Crystal  Case  Method  Remark  Thermochemical threshold energy at 0 K [eV]
gas-phase EI fragmentation pathway Pd(OH)2 + e⁻ → [Pd(OH)]⁺ + OH + 2e⁻  -  ωB97M-V//ωB97X-D3(BJ)  not checked against measurements  11.28
dissociative attachment process e + GeClBr → Br + GeCl⁻ in the gas phase  -  B2GP-PLYP-D3(BJ)//ωB97X-D3(BJ)  not checked against measurements  2.23
gas-phase ion-pair formation e⁻ + SiMe2(iPr) → SiMe(iPr)⁺ + CH3⁻ + e⁻  -  B2GP-PLYP-D3(BJ)//ωB97X-D3(BJ)  not checked against measurements  10.19
gas-phase EI fragmentation pathway Fe(CO)(NO) + e⁻ → [Fe(CO)]⁺ + NO + 2e⁻  -  B2GP-PLYP-D3(BJ)//ωB97X-D3(BJ)  not checked against measurements  8.12
the gas-phase dissociative ionization e⁻ + BCl → B⁺ + Cl + 2 e⁻  -  CCSD(T)//ωB97X-D3(BJ)  not checked against measurements  13.44
dissociative attachment process e + ReOCl → Cl + ReO⁻ in the gas phase  -  PBE0-D3(BJ)//ωB97X-D3(BJ)  not checked against measurements  3.26
gas-phase ion-pair formation e⁻ + Si(iBu)F2 → SiF2⁻ + iBu⁺ (rearranged) + e⁻  -  ωB97M-V//ωB97X-D3(BJ)  not checked against measurements  7.65
gas-phase dissociative electron attachment e⁻ + InCl(OEt) → In(OEt) + Cl⁻  -  B2GP-PLYP-D3(BJ)//ωB97X-D3(BJ)  not checked against measurements  -1.57
the gas-phase ion-pair formation e⁻ + OSiMe3 → Si(O)Me2⁺ + CH3⁻ + e⁻  parent molecule: trimethylsiloxyl radical  ωB97M-V//ωB97X-D3(BJ)  not checked against measurements  10.44
gas-phase dissociative ionization e⁻ + SnMe2(NMe2) → SnMe(NMe2) + CH3⁺ + 2 e⁻  -  r²SCAN-D4//ωB97X-D3(BJ)  not checked against measurements  11.32
the gas-phase dissociative electron attachment e⁻ + ZnEt2(NHMe2) → ZnEt(NHMe2) + C2H5⁻  -  r²SCAN-D4//ωB97X-D3(BJ)  not checked against measurements  3.08
gas-phase dissociative electron attachment e⁻ + Zr(NMe2)2(OH) → Zr(NMe2)2 + OH⁻  -  r²SCAN-D4//ωB97X-D3(BJ)  not checked against measurements; a ground state's spin is unsure  3.90
gas-phase dissociative electron attachment e⁻ + AsMe2(NCO) → AsMe2 + NCO⁻  -  B2GP-PLYP-D3(BJ)//ωB97X-D3(BJ)  not checked against measurements  0.02
dissociative attachment process e + ReOBr → O + ReBr⁻ in the gas phase  -  r²SCAN-D4//ωB97X-D3(BJ)  not checked against measurements; includes a large, rough spin-orbit shift  5.38
gas-phase ion-pair formation e⁻ + BH2(OiPr) → BH2⁻ + OiPr⁺ (rearranged) + e⁻  -  ωB97M-V//ωB97X-D3(BJ)  not checked against measurements; a ground state's spin is unsure  11.39
the gas-phase dissociative electron attachment e⁻ + SnCl4(NMe3) → SnCl3(NMe3)⁻ (as loosely held pieces) + Cl  -  ωB97M-V//ωB97X-D3(BJ)  not checked against measurements  0.04
the gas-phase dissociative electron attachment e⁻ + TeH(NHMe) → Te(NHMe) + H⁻  -  PBE0-D3(BJ)//ωB97X-D3(BJ)  not checked against measurements  1.88
gas-phase DI channel e⁻ + CFBrI → 2e⁻ + CFI⁺ + Br  -  PBE0-D3(BJ)//ωB97X-D3(BJ)  not checked against measurements  11.45
the gas-phase dissociative electron attachment e⁻ + CH2=CMeCOOMe → CH3OCO + CH3CCH2⁻  parent molecule: methyl methacrylate  PBE0-D3(BJ)//ωB97X-D3(BJ)  not checked against measurements  3.77
gas-phase EI fragmentation pathway ScCl3(OH2) + e⁻ → [ScCl3]⁺ + H2O + 2e⁻  -  CCSD(T)//ωB97X-D3(BJ)  not checked against measurements  12.37
gas-phase dissociative ionization e⁻ + Te(tBu)F → Te(tBu)⁺ + F + 2 e⁻  -  PBE0-D3(BJ)//ωB97X-D3(BJ)  not checked against measurements  11.41
dissociative attachment process e + ZrCl3(OAc) → Cl + ZrCl2(OAc)⁻ in the gas phase  -  r²SCAN-D4//ωB97X-D3(BJ)  not checked against measurements; a ground state's spin is unsure  3.87
the gas-phase dissociative electron attachment e⁻ + AlPhCl → AlPh + Cl⁻  -  PBE0-D3(BJ)//ωB97X-D3(BJ)  not checked against measurements  0.20
dissociative electron capture by gaseous RhOCl to give RhCl + O⁻  -  ωB97M-V//ωB97X-D3(BJ)  not checked against measurements; unsure, as CCSD(T) disagrees  2.06